DFT results

Task: estimate the DFT-PBEsol result for CuAu5Ga2 (I4/mmm, #139) (remark: doubtful: the cell and its end members may not have kept one structure).
Answer: energy of mixing from Cu3Ga and Au3Ga in the Pm-3m structure 4.912 meV/atom

Task: estimate the DFT-PBEsol result for Cu5AuGa2 (I4/mmm, #139) (remark: doubtful: the cell and its end members may not have kept one structure).
Answer: energy of mixing from Cu3Ga and Au3Ga in the Pm-3m structure 10.67 meV/atom